When an Al vacancy near the pseudomorphic Al₀.₅Ga₀.₅N/GaN(0001) interface (1.6 Å deep on the Al₀.₅Ga₀.₅N side of interface 1 with Ga-polar (0001) GaN, 4 N neighbours) is calculated with HSE06 (remark: one site in one model; this method missed its lab check), the A_iso(14N) of the atom with the highest spin population, q = -2 is 38.0 MHz.
We ran HSE06 on an Al vacancy in the near-interface region of Si₃N₄ on polar-face Al₀.₂₅Ga₀.₇₅N (site 5.8 Å inside Al₀.₂₅Ga₀.₇₅N from interface 1, where the metal face (0001) of Al₀.₂₅Ga₀.₇₅N meets Si₃N₄, with 4 N nearest neighbours) (remark: one site in one model; this method missed its lab check) and found that its A_iso(14N) of the atom with the highest spin population, q = -2 is 38.0 MHz.
We ran HSE06 on a near-interface V_Ga at Al₂SiO₅/GaN(0001) (1.5 Å into the GaN from interface 2 (N-face (0001̄) GaN against Al₂SiO₅), site bonded to 4 N) (remark: one site in one model; the defect moves or rebonds away from this site; this method missed its lab check) and found that its A_iso(14N) of the atom with the highest spin population, q = +2 is 50.5 MHz.
When an O vacancy with 2 N in place of 2 O beside it near the interface of orthorhombic HfO2(100) on amorphous SiO2 (located 0.7 Å inside the orthorhombic HfO₂ layer from interface 1) is calculated with HSE06 (remark: one site in one model; involves a charge at which two N have bonded as N2 or its anion; this method missed its lab check), the A_iso(14N) of the atom with the highest spin population, q = +5 is 36.7 MHz.